PBEsol predicts that Hf2N2S (P63/mmc, #194) (remark: without LO-TO splitting) has an ω_max(Γ) of 634 cm-1.